CdHgZn2S4 in P3m1, P3m1 order with 40% unlike pairs by DFT (PBE) (remark: doubtful: it includes the strain energy of another functional's geometry) -> E_rel (reference: P3m1 ordering, 20% unlike pairs) 0.497 meV per atom
Hg₄S₂SeTe in P3m1, ordered, space group P3m1, 40% unlike pairs by PW91 (remark: doubtful: it includes the strain energy of another functional's geometry) -> E_rel (reference: P3m1 ordering, 20% unlike pairs) 0.607 meV per atom
Cd2HgZnTe4 in P3m1, P3m1 order with 10% unlike pairs by r2SCAN meta-GGA -> E_rel (reference: P3m1 ordering, 20% unlike pairs) -0.418 meV per atom
AlGaIn₂N₄ in P3m1, ordered, space group P3m1, 10% unlike pairs by GFN1-xTB (tight binding) -> E_rel (reference: P3m1 ordering, 20% unlike pairs) 26.65 meV per atom
YGe₂SbTe₅ in P3m1, ordered, space group P3m1, 10% unlike pairs by r2SCAN meta-GGA (remark: doubtful: it includes the strain energy of another functional's geometry) -> E_rel (reference: P3m1 ordering, 20% unlike pairs) 60.57 meV per atom
Nb2S3Se in P-6m2, P3m1 order with 15% unlike pairs by vdW-DF-C09 (remark: doubtful: it includes the strain energy of another functional's geometry) -> E_rel (reference: P3m1 ordering, 20% unlike pairs) 4.796 meV per atom
Zn₂HgCdSe₄ in P3m1, ordered, space group P3m1, 10% unlike pairs by r2SCAN meta-GGA (remark: doubtful: it includes the strain energy of another functional's geometry) -> E_rel (reference: P3m1 ordering, 20% unlike pairs) 0.657 meV per atom
Mg2CdZnTe4 in P3m1, P3m1 order with 30% unlike pairs by SevenNet-0 (machine-learned potential) -> E_rel (reference: P3m1 ordering, 20% unlike pairs) -0.151 meV per atom
Zn4S2SeTe in P3m1, P3m1 order with 10% unlike pairs by Stillinger-Weber (force field) -> E_rel (reference: P3m1 ordering, 20% unlike pairs) -0.156 meV per atom
ZnHg₃Cd₂Te₆ in P3m1, ordered, space group P3m1, 10% unlike pairs by DFT-LDA (remark: doubtful: it includes the strain energy of another functional's geometry) -> E_rel (reference: P3m1 ordering, 20% unlike pairs) 0.556 meV per atom
Ge₂BiAsTe₅ in P3m1, ordered, space group P3m1, 30% unlike pairs by MACE-MPA-0 (machine-learned potential) (remark: doubtful: it includes the strain energy of another functional's geometry) -> E_rel (reference: P3m1 ordering, 20% unlike pairs) 1.146 meV per atom
In4PAs2Sb in P3m1, P3m1 order with 30% unlike pairs by r2SCAN meta-GGA -> E_rel (reference: P3m1 ordering, 20% unlike pairs) 0.174 meV per atom
MgZn4O5 in P3m1, P3m1 order with 10% unlike pairs by DFT (PBEsol) -> E_rel (reference: P3m1 ordering, 20% unlike pairs) 1.490 meV per atom
SnSSe in P3m1, ordered, space group P3m1, 10% unlike pairs by PBE0 (remark: doubtful: it includes the strain energy of another functional's geometry) -> E_rel (reference: P3m1 ordering, 20% unlike pairs) -0.138 meV per atom